Computed values

[r2SCAN meta-GGA] Cl substituting for Si at the coincidence interface of tetragonal MoSi2(110) with Si-terminated 3C-SiC(111), preferred site, area per solute 0.71 nm², surface cell ratio 4:9, relative rotation 0.1°, residual SiC strain -2% / -2.3% (remark: an idealized interface, with no sites tried inside the SiC): smallest Cl-Si spacing around the Cl solute = 2.20 Å, smallest Cl-Mo spacing around the Cl solute = 2.63 Å, Bader charge of solute Cl = -0.80 e, μ_Hirshfeld(Cl solute) = 0.00 μ_B, volume of the Voronoi polyhedron around the Cl solute = 16.2 Å^3
[r2SCAN meta-GGA] Cl substituting for Ni at the metastable form of the coincidence interface of Si-terminated NiSi2(111) with O-terminated α-quartz SiO2(0001), preferred site, area per solute 0.88 nm², surface cell ratio 7:4, relative rotation 19.1°, residual SiO2 strain 2.4% / 2.4% (remark: an idealized interface, with no sites tried inside the SiO2; the partner has distorted; the clean interface may be only metastable; a lower, rearranged form isn't counted): smallest Cl-Si spacing around the Cl solute = 2.09 Å, Bader charge of solute Cl = -0.78 e, volume of the Voronoi polyhedron around the Cl solute = 23.5 Å^3
[r2SCAN meta-GGA] Cl substituting for Co at the Σ9 (221)[1-10] symmetric tilt grain boundary in fluorite CoSi2, most favorable segregation site, 1 solute per 1.27 nm²: smallest Cl-Si spacing around the Cl solute = 2.32 Å, smallest Cl-Co spacing around the Cl solute = 3.03 Å, Bader charge of solute Cl = -0.88 e, volume of the Voronoi polyhedron around the Cl solute = 16.5 Å^3